Simulation summary

| compound | space group | theory | remark | ΔEf [eV atom⁻¹] |
|---|---|---|---|---|
| ordered Ta0.75Nb0.25P2 | P1 | DFT-r2SCAN | - | -0.75 |
| ordered SnSe0.25S0.75Te | Cm | DFT-HSE06 | doubtful: it includes the strain energy of another functional's geometry | -0.20 |
| AgNbTaS4 | P3m1 | MS-PBEl | doubtful: it includes the strain energy of another functional's geometry | -0.82 |
| InGeGaTe3 | P3m1 | MS1 | doubtful: it includes the strain energy of another functional's geometry | -0.16 |
| CuPdBiSe3 | P212121 | DFT-PBEsol | - | -0.31 |
| MoNbN | P4/nmm | DFT-PBEsol | - | -0.91 |
| Cu5Ag2 | I4/mmm | DFT-r2SCAN | - | 0.06 |
| Cu4NaS4 | P-3m1 | PET-OMat-S (machine-learned potential) | - | -0.38 |
| Zn2Pd2Ca | I4/mmm | PET-OMat-S (machine-learned potential) | - | -0.58 |
| In2Pt4YCa | P-6m2 | DFT-HSE06 | doubtful: it includes the strain energy of another functional's geometry | -0.98 |
| Al2BPAs2 | P3m1 | DFT-PBEsol | - | -0.09 |
| BiY6Sb2O6 | Fmmm | optB88-vdW | doubtful: it includes the strain energy of another functional's geometry | -3.05 |
| MoV | Pmmn | r2SCAN-L | doubtful: it includes the strain energy of another functional's geometry | -0.09 |
| ordered Hg0.5Zn0.5S | Pmn2_1 | DFT-PBEsol | - | -0.50 |
| ScAl2In3N6 | P31m | MS2 | - | -0.72 |
| Li4OBrCl | Cmcm | PBEsol+D3 | - | -1.97 |